DFT results

According to r2SCAN meta-GGA, wurtzite ZnO alloyed with Ca at 25% of the cation sites ((0001) film at +2% biaxial strain, one quasi-random Zn36Ca12O48 cell, single domain) (remark: the same calculation in r2SCAN+rVV10 missed its lab check) has a substrate-clamped piezoelectric constant d33,f in the out-of-plane direction of 15.10 pm/V.